Calculations on Y4Si3Ge [Cm] with LDA yield an average DOS within approximately ±0.2 eV of the Fermi level of 0.531 states/eV per atom.
With vdW-DF-C09, we obtain for Al3CuRu2 [Cmmm, #65] an average DOS within approximately ±0.2 eV of the Fermi level of 0.320 states/eV per atom.